* Ta3W4Al (I4/mmm): PBE theoretical density 16.12 g/cm3, formation energy ΔE_cp relative to the most competing phases 152 meV/atom, cohesive energy of the solid 7.67 eV per atom, DOS at E_F 0.89 per eV per atom
* K2PtAt6 (P4/mnc): r2SCAN+rVV10 theoretical density 7.14 g/cm3, formation energy ΔE_cp relative to the most competing phases -12 meV/atom
* Zr5AlSb3 (P63/mcm): r2SCAN theoretical density 7.37 g/cm3, cohesive energy of the solid 5.21 eV per atom, DOS at E_F 0.46 per eV per atom
* VGeSb (P4/nmm): r2SCAN theoretical density 7.86 g/cm3, formation energy ΔE_cp relative to the most competing phases 60 meV/atom, cohesive energy of the solid 3.86 eV per atom, DOS at E_F 0.26 per eV per atom
* Rh5Be4Ge (C2/m): r2SCAN theoretical density 9.21 g/cm3, formation energy ΔE_cp relative to the most competing phases 9 meV/atom, cohesive energy of the solid 5.29 eV per atom, DOS at E_F 0.26 per eV per atom
* sanguite (potassium trichloridocuprate(II)): r2SCAN+rVV10 theoretical density 3.00 g/cm3, formation energy ΔE_cp relative to the most competing phases -19 meV/atom, cohesive energy of the solid 3.22 eV per atom; vs experiment: density 2.86 g/cm³ (monoclinic)
* beryllium carbonate (P4122): r2SCAN theoretical density 2.27 g/cm3, formation energy ΔE_cp relative to the most competing phases -50 meV/atom, cohesive energy of the solid 6.05 eV per atom
* Li5Ge (P-3m1): r2SCAN theoretical density 1.86 g/cm3, formation energy ΔE_cp relative to the most competing phases 27 meV/atom, cohesive energy of the solid 2.22 eV per atom, DOS at E_F 0.40 per eV per atom
* Zr2Nb4Al4C9 (R-3m), no spin: r2SCAN theoretical density 5.79 g/cm3, cohesive energy of the solid 6.85 eV per atom, DOS at E_F 0.196 per eV per atom
* Ti3P4 (I-43d): r2SCAN theoretical density 4.27 g/cm3, formation energy ΔE_cp relative to the most competing phases 272 meV/atom, cohesive energy of the solid 4.80 eV per atom, DOS at E_F 0.24 per eV per atom
* BiAlO3 (Cm): optB86b-vdW theoretical density 7.91 g/cm3, formation energy ΔE_cp relative to the most competing phases 28 meV/atom; vs experiment: BiAlO3 (perovskite, R3c): density 8.201 g/cm³ (from unit-cell volume)
* MgRuGe (P4/nmm): r2SCAN theoretical density 6.36 g/cm3, formation energy ΔE_cp relative to the most competing phases -104 meV/atom, cohesive energy of the solid 4.33 eV per atom, DOS at E_F 0.31 per eV per atom
* Tl2SrSiS4 (Ama2): PBE theoretical density 5.03 g/cm3, formation energy ΔE_cp relative to the most competing phases 62 meV/atom, cohesive energy of the solid 3.74 eV per atom
* ScAlO3 (C2/c): PBE theoretical density 3.47 g/cm3, cohesive energy of the solid 6.63 eV per atom; vs experiment: ScAlO3 (perovskite, Pnma): density 4.28 g/cm³
* Ta2TeSe3 (P3m1): optB86b-vdW theoretical density 8.75 g/cm3, DOS at E_F 0.964 per eV per atom
* La2TaReN6 (R3): r2SCAN+rVV10 theoretical density 9.37 g/cm3, cohesive energy of the solid 6.63 eV per atom
* RuV2O6 (P42/mnm): r2SCAN theoretical density 5.55 g/cm3, formation energy ΔE_cp relative to the most competing phases 6 meV/atom, cohesive energy of the solid 5.78 eV per atom
* Zr3N3SF (R-3m): r2SCAN+rVV10 theoretical density 5.67 g/cm3, cohesive energy of the solid 6.88 eV per atom
* KCu2ClF5 (Cc): r2SCAN+rVV10 theoretical density 3.47 g/cm3, formation energy ΔE_cp relative to the most competing phases 70 meV/atom, cohesive energy of the solid 3.58 eV per atom
* lanthanum cobaltate (Imma), no spin: r2SCAN theoretical density 7.42 g/cm3; vs experiment: LaCoO3 (R-3c): density 7280 kg/m³ (298 K, theoretical density from lattice constants)
* TiOsP (P-62m): r2SCAN theoretical density 10.77 g/cm3, formation energy ΔE_cp relative to the most competing phases 19 meV/atom, cohesive energy of the solid 6.31 eV per atom, DOS at E_F 0.80 per eV per atom
* CoNbCl6 (C2): r2SCAN+U theoretical density 2.95 g/cm3
* cubic perovskite PbMoO3 (Pm-3m): r2SCAN theoretical density 9.04 g/cm3, formation energy ΔE_cp relative to the most competing phases 109 meV/atom, cohesive energy of the solid 5.10 eV per atom, DOS at E_F 0.31 per eV per atom
* FeV2O6 (C2/c): r2SCAN+U theoretical density 3.43 g/cm3
* Sr2(BH4)3Cl (Cmcm): r2SCAN theoretical density 1.96 g/cm3, formation energy ΔE_cp relative to the most competing phases 3 meV/atom, cohesive energy of the solid 3.49 eV per atom
* LiYbSn (P63/mmc): r2SCAN theoretical density 6.97 g/cm3, formation energy ΔE_cp relative to the most competing phases 42 meV/atom, cohesive energy of the solid 2.91 eV per atom, DOS at E_F 1.14 per eV per atom
* strontium metasilicate (Pbcm): r2SCAN+rVV10 theoretical density 4.34 g/cm3, cohesive energy of the solid 6.32 eV per atom; vs experiment: SrSiO3 (monoclinic, C2/c): density 3.65 g/cm³
* Y2Ir7 (R-3m): r2SCAN theoretical density 16.14 g/cm3, formation energy ΔE_cp relative to the most competing phases 36 meV/atom, cohesive energy of the solid 7.00 eV per atom, DOS at E_F 0.80 per eV per atom
* Cs2(BF4)Cl (I4/mcm): r2SCAN theoretical density 3.52 g/cm3, cohesive energy of the solid 4.51 eV per atom
* Ba2NiTeO6 (P-3m1): r2SCAN+U theoretical density 6.14 g/cm3, formation energy ΔE_cp relative to the most competing phases 73 meV/atom
* nickel(III) fluoride (P321): r2SCAN+U theoretical density 4.20 g/cm3, formation energy ΔE_cp relative to the most competing phases 79 meV/atom
* Na2O2 (I-4m2): r2SCAN theoretical density 2.58 g/cm3, formation energy ΔE_cp relative to the most competing phases 116 meV/atom, cohesive energy of the solid 3.04 eV per atom; vs experiment: Na2O2 (hexagonal, P-62m): density 2.6 g/cm³